We ran r²SCAN on substitutional antimony on the germanium site (Sb_{Ge}) (site 1 of 2) in Y8Ge5Te (space group I-4) (1 out of 10) and found that its substitutional energy is -0.29 eV.

We ran TASK on the (0001) face of Ag2ZrCl6 (space group R-3) (film thickness 17.5 Å) and found that its ionization potential (IP) is 7.27 eV.

When the (10-11) face of V4Cr (space group R-3m) (film thickness 13.8 Å) is calculated with HSEsol, the density of states N(E) averaged over approximately EF ± 0.2 eV is 0.768 states/eV per atom.

When a neutral aluminum vacancy defect (v_{Al}) (site 5 of 5) in InAl5N4P2 (space group Cm) (vs. pure elements, 36 atoms/cell) is calculated with GGA-PBEsol, the energy of formation is 2.55 eV.

When a neutral oxygen vacancy defect (v_{O}) (site 2 of 2) in Mg2PtGaO6 (space group R3) (vs. pure elements, 40 atoms/cell) is calculated with r2SCAN+D3(BJ), the energy of formation is 2.19 eV.

We ran GGA-PBEsol on the (1 1 0) face of MnRhSb (space group F-43m) (film thickness 10.6 Å) and found that its magnetization M is 1.20 μ_B/atom.

When cubic BaSi2 is calculated with HSE12, the calculated maximum gap around the Fermi energy is 0.517 eV and the calculated E_gap (HOMO-LUMO) is 0.517 eV. Experimentally, BaSi2 (phase not stated) has a band gap of 1.3 eV (indirect, approximate).

We ran r²SCAN on ScIn5N6 (space group P3m1) and found that its lattice constant a is 3.550 Å and its unit cell dimension c is 16.97 Å.

When Sn substituting for Si in ZrCo3Si2 (space group P6/mmm) (1 in 12) is calculated with vdW-DF2 (remark: doubtful: it includes the strain energy of another functional's geometry), the substitutional energy is 2.51 eV.

We ran vdW-DF3-opt1 on MoCu3Se4 (space group P-43m) and found that its density of states N(E) averaged over approximately EF ± 0.4 eV is 0.780 states/eV per atom.

We ran r²SCAN on a neutral silicon vacancy defect (v_{Si}) (site 2 of 2) in MgZnSiO4 (space group Cm) (periodic cell with 28 atoms) and found that its net μ_spin per cell is 4 μ_B.

We ran vdW-DF on substitutional ruthenium on the silicon site (Ru_{Si}) in stannite-type Cu2HgSiTe4 (1 out of 5) and found that its substitutional energy is 1.17 eV.

When Na3AgAu2C6 (space group C2/m) is calculated with PET-OMat-S (machine-learned potential), the formation energy per atom is 0.23 eV atom⁻¹.

When a neutral hafnium vacancy defect (v_{Hf}) (site 2 of 2) in Hf3TiSe8 (space group P-3m1) (vs. pure elements, 36 atoms/cell) is calculated with BEEF-vdW (remark: doubtful: it includes the strain energy of another functional's geometry), the energy of formation is 6.75 eV.

When the (11-20) surface of Y2NiAs2 (space group P63/mmc) (8.1 Å film) is calculated with HSE03, the calculated band-gap energy is 0.44 eV.

When the (0 1 0) face of Cd5S2Se2Te (space group Cm) (film thickness 6.4 Å) is calculated with HSE, the E_surf is 0.34 J/m^2.

We ran HSE on substitutional barium on the strontium site (Ba_{Sr}) in SrRu2BGe2 (space group P4/mmm) (1 out of 4) and found that its substitutional energy is 0.35 eV.

We ran r²SCAN on the (1 0 0) face of V10Co (space group C2/m) (film thickness 10.4 Å) and found that its workfunction is 3.61 eV.

We ran GGA-PBEsol on Ru substituting for Mg in MgMoN2 (space group P63/mmc) (1 in 8) and found that its substitutional energy is 4.91 eV.

We ran r²SCAN on substitutional platinum on the copper site (Pt_{Cu}) (next to 4 Al, 1 Cu and 3 Ni) in Ni3Cu3Al2 (space group R3m) (1 out of 12) and found that its density of states N(E) averaged over approximately EF ± 0.4 eV is 0.526 states/eV per atom.

We ran AM05 on Nb3Si2 (space group P4/mbm) and found that its density of states N(E) averaged over approximately EF ± 0.4 eV is 0.602 states/eV per atom.

When Zn2CdHgTeSe3 (space group Cm) is calculated with PBEsol+D3 (remark: doubtful: it includes the strain energy of another functional's geometry), the mixing enthalpy with respect to I-42m Zn2CdHgSe4 and I-42m Zn2CdHgTe4 is 9.373 meV atom⁻¹.

We ran GGA-PBEsol on substitutional vanadium on the tantalum site in TaNb2Rh3 (space group P4/mmm) (1 out of 4) and found that its density of states N(E) averaged over approximately EF ± 0.4 eV is 0.826 states/eV per atom.

When the (1 0 1) face of Rh4Ni (space group I4/m) (film thickness 9.4 Å) is calculated with r²SCAN, the density of states N(E) averaged over approximately EF ± 0.2 eV is 1.577 states/eV per atom.